HSE06 gives a Ga_Ge-N_O pair in tetragonal GeO2 (remark: Ga_Ge–N_O(+4) may not be converged; N_O(+5) can rearrange into a lower defect; N_O(+5) may not be converged; the host may rearrange around N_O(+5)) an E_bind (Fermi energy at the valence band edge, > 0 is attractive) of 3.17 eV.
r²SCAN predicts that a Mg_Hf-Zr_Hf pair in orthorhombic HfO2 (space group Pca21, orthorhombic) (remark: the host may rearrange around Mg_Hf–Zr_Hf(+1)) has a (0/+) defect level above the top of the valence band of 0.04 eV.